First-principles data

| formula | space group | functional | magnetization M [Bohr magnetons per atom] |
|---|---|---|---|
| Cs2NiPu3O12 | #166 | r2SCAN | 0.33 |
| VFe3Ir12 | #123 | r2SCAN | 0.00 |